First-principles data

At the LDA level, Zn15BeO16 (space group Cm) shows a calculated density of 5.90 g/cc and a formation energy ΔE_cp relative to the most competing phases of 14 meV atom⁻¹.